Computed values

Task: estimate the transition-state theory on ωB97M(2)//PBE0-D3(BJ) result for the gas-phase reaction Zn(iPr)Cl → ZnHCl + propene (remark: not checked against measurements).
Answer: log10[k∞(200 °C)/s⁻¹] -11.1, log10[k∞(300 °C)/s⁻¹] -6.8 and log10[k∞(400 °C)/s⁻¹] -3.7

Task: estimate the transition-state theory on r²SCAN-D4//PBE0-D3(BJ) result for the gas-phase reaction ZnH2 → Zn + H2 (remark: not checked against measurements).
Answer: log10[k∞(200 °C)/s⁻¹] -19.4, log10[k∞(300 °C)/s⁻¹] -13.5 and log10[k∞(400 °C)/s⁻¹] -9.3

Task: estimate the transition-state theory on ωB97M(2)//PBE0-D3(BJ) result for the gas-phase reaction Si(vinyl)Cl3 → SiHCl3 + C2H2 (remark: not checked against measurements).
Answer: log10[k∞(200 °C)/s⁻¹] -29.5, log10[k∞(300 °C)/s⁻¹] -22.0 and log10[k∞(400 °C)/s⁻¹] -16.7

Task: estimate the transition-state theory on r²SCAN-D4//PBE0-D3(BJ) result for the gas-phase reaction SnH3Me → SnH2 + CH4 (remark: not checked against measurements).
Answer: log10[k∞(200 °C)/s⁻¹] -9.6, log10[k∞(300 °C)/s⁻¹] -5.5 and log10[k∞(400 °C)/s⁻¹] -2.6

Task: estimate the transition-state theory on CCSD(T)//PBE0-D3(BJ) result for the gas-phase reaction WO2(OiPr)2 → WO2H(OiPr) + Me2CO (remark: not checked against measurements).
Answer: log10[k∞(200 °C)/s⁻¹] -6.8, log10[k∞(300 °C)/s⁻¹] -3.2 and log10[k∞(400 °C)/s⁻¹] -0.7

Q: What does transition-state theory on ωB97M-V//PBE0-D3(BJ) give for the gas-phase reaction SiH3(NC4H8) → SiH2 + pyrrolidine (NC4H8: pyrrolidino) (remark: not checked against measurements)?
A: The log10[k∞(200 °C)/s⁻¹] is -17.4, the log10[k∞(300 °C)/s⁻¹] is -11.9 and the log10[k∞(400 °C)/s⁻¹] is -8.1.

Task: estimate the transition-state theory on r²SCAN-D4//PBE0-D3(BJ) result for the gas-phase reaction Te(OiPr)2 → TeH(OiPr) + Me2CO (remark: not checked against measurements).
Answer: log10[k∞(200 °C)/s⁻¹] -4.5, log10[k∞(300 °C)/s⁻¹] -1.3 and log10[k∞(400 °C)/s⁻¹] 0.9

Task: estimate the transition-state theory on CCSD(T)//PBE0-D3(BJ) result for the gas-phase reaction BCl2(NHiPr) → BCl2(NH2) + propene (remark: not checked against measurements).
Answer: log10[k∞(200 °C)/s⁻¹] -23.0, log10[k∞(300 °C)/s⁻¹] -16.5 and log10[k∞(400 °C)/s⁻¹] -12.0